First-principles data

crystal & space group & theory & net spin moment [μ_B/atom] \\
\hline
Ni$_{12}$Ga$_7$GeAs$_4$ & P1, triclinic & DFT (r2SCAN) & 0.00 \\
NiGaF$_5$ & C222$_1$, orthorhombic & r2SCAN+U & 0.00 \\
NiSc$_2$O$_4$ & P$\bar{1}$, triclinic & r2SCAN+U & 0.00 \\
L21 Cu$_2$TiAl & - & DFT (r2SCAN) & 0.00 \\
ordered Sn$_{0.25}$Si$_{0.75}$ & C2, monoclinic & DFT (r2SCAN) & 0.00 \\
Nb$_2$Fe$_3$Zn & P6$_3$/mmc, hexagonal & r2SCAN+rVV10 & 0.00 \\
Ru$_2$WO$_6$ & P4$_2$/mnm, tetragonal & r2SCAN+U & 0.00 \\
Al$_4$Si$_4$C$_7$ & R$\bar{3}$m, rhombohedral & DFT (r2SCAN) & 0.00 \\
Ti$_2$Zn$_3$Sn & Cmcm, orthorhombic & DFT (r2SCAN) & 0.00 \\
BAsO$_3$Se & R3, rhombohedral & r2SCAN+rVV10 & 0.00 \\
V2TcO7 & Pa-3 & hybrid DFT (HSE06) & 0.00 \\
Mn$_2$WO$_7$ & P2$_1$/c, monoclinic & r2SCAN+U+rVV10 & 0.00 \\